Calculated properties

cubic AsB, O(As) center, net charge -1, 2 unpaired e⁻, O relaxes away from the ideal site, no scattering by free electrons or holes
functional: r2SCAN + T-matrix and Boltzmann transport
remark: this method missed its lab check on dopants that give free carriers; leaves out scattering by the defect's spin or reorientation
defect concentration at which κ_latt(300 K) is 10% below its defect-free value: 3.6e+17 cm^-3
defect concentration at which κ_latt(300 K) is 50% below its defect-free value: 3.7e+18 cm^-3

amorphous In-Ga-Zn oxide (In:Ga:Zn = 1:3:2), O atom (bonded to 3 Ga; 3.47 Å from the defect) at interstitial H (charge -1; as a hydroxyl; nearest metals Ga at 2.4 Å, Zn at 2.6 Å, In at 2.9 Å, Zn at 3.0 Å and Zn at 3.0 Å)
functional: r2SCAN meta-GGA
remark: such values missed their lab check; a learned potential made the glass; metals trap two of the electrons, and in HSE06 such forms are almost never as stable as charge +1; includes a lasting rearrangement of the glass
C_Q (e²qQ/h) of ¹⁷O: 6.02 MHz
EFG tensor asymmetry: 0.42

cyclo[C(CHCH3)CHCHCHCH]* + * → cyclo[C(CHCH2)CHCHCHCH]* + H* over Rh(111)
functional: rev-vdW-DF2
remark: this method missed its lab check
activation energy (E_a) relative to the adsorbed reactant state: 0.60 eV
E_TS relative to the gas-phase reactant: -3.04 eV

gas-phase dissociative ionization e⁻ + Zn(dmae)2 → Zn(dmae)⁺ + dmae + 2 e⁻, dmae: 2-dimethylaminoethoxo
functional: B2GP-PLYP-D3(BJ)//ωB97X-D3(BJ)
remark: not checked against measurements
thermodynamic threshold (T = 0 K): 10.91 eV

dissociation of adsorbed SiI2OC(CH3)(CHC(CH3)(O)) into adsorbed SiIOC(CH3)(CHC(CH3)(O)) and an adsorbed I atom on the Ni/Si-terminated (111) surface of NiSi
functional: RPBE//rev-vdW-DF2
remark: no saddle was found on the path
barrier along the proposed path, relative to the adsorbed reactant: 0.21 eV

solution-phase reaction H2O2 + Si(OH)(SiH3)3 → Si(OH)(OOH)(SiH3)2 + SiH4 (solvent: water), undissociated solutes at 1 mol L⁻¹ in pure water, no explicit solvent molecules
functional: PBE0-D3(BJ)/SMD//B3LYP-D4
remark: checked against only a few measurements
free energy of reaction ΔG_r (T = 25 °C): -59.3 kJ mol⁻¹

HfO2:Ce in the polar orthorhombic phase at 6.25% cation substitution, the dopants filling adjacent (010) cation planes in turn, unstrained Hf30Ce2O64 supercell
functional: HSE06 hybrid DFT
remark: not checked against measurements
mean optical dielectric constant: 4.50

a Si vacancy near the interface of SiO2 on Si0.75Ge0.25(001) strained to Si, 4.8 Å into the Si0.75Ge0.25 from interface 2, at a site bonded to 1 Ge + 3 Si
functional: HSE06 hybrid DFT
remark: one site in one model; a nearby site is lower; a lower state of another sort isn't counted; this method missed its lab check
effective correlation energy U (negative for negative-U behavior), charge state 0: 0.68 eV

first transition state in the aqueous oxidation of the Si-Si bond of SiH2(OH)-Si(SiH3)3 (a cluster model of silicon) by HO2⁻, 3 further explicit waters, etchant at 1 mol/L, multistep oxidation; at this point: Si-O forms
functional: ωB97M-V/SMD//B3LYP-D4
Wiberg bond index of the Si–Si bond to the leaving group: 0.93
IAO-derived charge of the silicon center: 0.89 e
IAO atomic charge on the departing Si atom: -0.22 e
WBI of the forming Si–O bond: 0.15

amorphous SiO2 with 4.1 OH/nm², reaction O-H* + Hf(NMe2)4 → O-Hf(NMe2)3* + HNMe2 (Hf(NMe2)4 = tetrakis(dimethylamido)hafnium) at a full inhibitor layer of butylphosphonic acid (bound by BuPO3H2 + OH* → PC4H10O3* + H2O; 3.4 per nm²), 1.45 nm² slab cell, gas phase at 10 Pa
functional: transition-state theory on ωB97M-V//r2SCAN+rVV10
remark: not checked against measurements; from a constrained structure, not a true saddle; one patch of a glass that a learned potential made; the final products' energy is unknown; the slab has a lower form; with estimated vibrations
log10 of the site-normalised net rate (s⁻¹) at 150 °C, parallel reactions not considered: -48.8
log10 of the site-normalised net rate (s⁻¹) at 250 °C, parallel reactions not considered: -40.5
log10 of the site-normalised net rate (s⁻¹) at 350 °C, parallel reactions not considered: -34.8

HCl on the 2×1 reconstructed Ge(100) surface terminated by one H per dimer atom, undissociated, 0.78 molecules/nm²
functional: r2SCAN+rVV10
shortest nonbonded H···H distance between adsorbate and surface: 1.83 Å
largest change in Cl–H bond distance upon adsorption: 0.014 Å

Be-doped AlN in the planar-constrained layered hexagonal phase (12.5% cation substitution, compensating vacancies at 4.17% of N sites), cell and ions relaxed to zero stress, single Al42Be6N46 SQS cell
functional: DFT-LDA
remark: not checked against measurements
a-axis lattice parameter: 3.259 Å
lattice parameter c: 4.073 Å

amorphous AlF3 (a-AlF3), reaction Al* + F* + HI(g) → AlI* + HF(g) at a top Al atom (originally bonded to 5 F), 1.39 nm² surface cell
functional: r2SCAN+rVV10
remark: not checked against measurements; one site of one small amorphous model
energy of reaction for ligand uptake: 0.51 eV

PH⁺ formation from gas-phase PHF (e⁻ + PHF → PH⁺ + F + 2e⁻)
functional: B2GP-PLYP-D3(BJ)//ωB97X-D3(BJ)
remark: not checked against measurements
thermodynamic threshold (T = 0 K): 14.70 eV

H3O⁺-mediated Si–N bond hydrolysis in Si(CH3)3–NHSiH3 (SiCN cluster model) in aqueous solution, extra explicit waters: 3, etchant: 1 M, mechanism: direct (no adduct), path: alternative to the lowest found
functional: ωB97M-V/SMD//B3LYP-D4
remark: this method missed its lab check; ωB97M-V's Si-N barriers are far below those from measured etch rates
effective activation Gibbs energy at 25 °C (maximum rise above the lowest preceding minimum, reactants included): 35.3 kJ mol⁻¹

Nb (Im-3m), jump of one solute V atom into a neighboring Nb vacancy, 2.86 Å jump with fractional vector 0.5, 0.5, 0.5
functional: RPBE + a wind-force scattering model
remark: the same calculation in r2SCAN missed its lab check; not relaxed in its magnetic state; its sign is often wrong in transition metals
electron-wind parameter K = ρZ_wind for I ∥ jump vector, counted negative when the wind drives the atom along the electron flow: 97 micro-ohm cm

h-BN (P63/mmc), W(B) center
functional: HSE06 hybrid DFT
nearest-neighbor W-N distance (charge state +2): 1.84 Å
off-center displacement of W (charge state +2): 1.09 Å
nearest-neighbor W-N distance (charge state +1): 1.89 Å
off-center displacement of W (charge state +1): 1.20 Å
nearest-neighbor W-N distance (charge state 0): 1.91 Å
off-center displacement of W (charge state 0): 1.33 Å

wurtzite Al0.83Sc0.17N with La on 16.7% of the cation sites, stress-free, one quasi-random Al32Sc8La8N48 cell
functional: DFT-LDA
longitudinal sound velocity v_33^D: 7.64 km s⁻¹

fragmentation of adsorbed CH3CH into CH3 and CH adspecies on Si-terminated Mo3Si(110)
functional: r2SCAN+rVV10//rev-vdW-DF2
remark: the same calculation in rev-vdW-DF2 missed its lab check
activation energy (E_a) relative to the adsorbed reactant state: 1.40 eV

the gas-phase silylation Si(CH3)3(N(CH3)2) + SiH4 → CH3N(CH3)Si(CH3)2SiH3 + CH4
functional: r2SCAN-D4//ωB97X-D3(BJ)
remark: not checked against measurements
enthalpy barrier at 298 K with respect to the free reactants on the singlet potential energy surface: 279.1 kJ mol⁻¹

substitutional N on an O site near the amorphous Al2O3/amorphous InGaZnO4 interface, distance from interface 1 into the amorphous InGaZnO4: 0.2 Å
functional: HSE06 hybrid DFT
remark: one site in one model; the glass itself may hold the carrier; includes a wider rearrangement of the stack; this method missed its lab check
(+4/+2) charge transition level above the VBM of amorphous InGaZnO4: 1.83 eV
(+2/0) charge transition level above the VBM of amorphous InGaZnO4: 2.34 eV
(+2/-1) charge transition level above the VBM of amorphous InGaZnO4: 2.29 eV

hydroxylated monoclinic ZrO2 (-111) surface with a bridging OH density of 4.5 nm⁻², reaction MoCl5 → MoCl4* + Cl* at a full inhibitor layer of acetylacetone (enol) (bound by Hacac + OH* → C5H7O2* + H2O; 3.0 per nm²), 1.33 nm² slab cell, gas phase at 10 Pa
functional: transition-state theory on r2SCAN+rVV10
remark: not checked against measurements; an unconfirmed saddle; the adsorbed precursor is ionized, so this holds only at about one per cell; with estimated vibrations
log10 of the prefactor of the reaction from the adsorbed state in s⁻¹ at 400 °C: 12.4
log10 k_fwd (k_fwd in s⁻¹, adsorbed reactant) at 400 °C: 6.0

Si_Al–C_N pair at the 180° (11-20) domain wall in wurtzite AlN, armchair inversion DW, two-site defect carrying charge 0 at (0.333, 0.667, 0) and (-0.333, 0.333, 0) in the high-symmetry nonpolar cell, 1 per 107 Å² of DW
functional: HSE06 on r2SCAN+rVV10 geometries
remark: not checked against measurements
binding energy between defect and domain wall, E_b > 0 for attraction: 0.036 eV
abs(E_domain 1 − E_domain 2) of the defect: 0.000 eV

bare (0001) face of ruthenium, MoO2Cl2 adsorbed on a full inhibitor layer of butylphosphonic acid (bound by BuPO3H2 → PC4H10O3* + ½ H2; 5.7 per nm²), less one molecule per cell,, 1.57 nm² slab cell, gas phase at 10 Pa
functional: transition-state theory on rev-vdW-DF2//r2SCAN+rVV10
remark: not checked against measurements; the reference layer relaxed to a lower form; with estimated vibrations
log10 of the fractional coverage of physisorbed or chemisorbed intact molecules in equilibrium with the gas at 400 °C, not counting reactions: -0.1